Formula	Symmetry	System	Functional	Remark	Result	experiment
FeGe$_{2}$ (iron digermanide)	Fmmm	(110) biaxial strain, ε$_{∥}$ = +2%, ε$_{⊥}$ = 0	GGA-PBEsol	doubtful: the run may have ended in a false, metastable or unconverged electronic or spin state	electronic density of states near the Fermi level (within about 0.4 eV) 0.503 states/eV per atom; largest on-site spin moment 1.350 μB	unstrained FeGe2 (I4/mcm): ordered moment = 1 μB (for Fe, 4.2 K, approximate)
RePt$_{2}$SnS$_{8}$	Cm	-	r2SCAN+rVV10	-	electronic density of states near the Fermi level (within about 0.4 eV) 0.192 states/eV per atom; DOS spin polarization near E$_{F}$ 3.70 %; largest on-site spin moment 1.580 μB	-
Cu3PO4F3	R3	-	vdW-DF-cx	-	electronic density of states near the Fermi level (within about 0.4 eV) 0.523 states/eV per atom	-
TcReB$_{4}$	C2/m	(001) biaxial strain, ε = -1.5%	GGA-PBEsol	-	electronic density of states near the Fermi level (within about 0.4 eV) 0.210 states/eV per atom; energy relative to the unstrained structure 11.07 meV atom⁻¹; average in-plane stress (tensile positive) -13.34 GPa	-
Mo$_{2}$W$_{2}$BP	P2$_{1}$	[100] axis strained by +1.5%, remaining dimensions unchanged	optB88-vdW	-	electronic density of states near the Fermi level (within about 0.4 eV) 0.567 states/eV per atom	-
CdCuPb2O4	I4mm	-	rVV10	-	electronic density of states near the Fermi level (within about 0.4 eV) 0.237 states/eV per atom	-
MoTi$_{3}$S$_{2}$Se$_{6}$	P3m1	lattice parameters set to W$_{3}$MoS$_{2}$Se$_{6}$ values	GGA-PBEsol	-	electronic density of states near the Fermi level (within about 0.4 eV) 0.426 states/eV per atom	-
Mo$_{3}$VSe$_{8}$	Imm2	-	GFN1-xTB (tight binding)	doubtful: it relaxed to a cell whose proportions differ from the given one's by over 8%	electronic density of states near the Fermi level (within about 0.4 eV) 0.538 states/eV per atom	-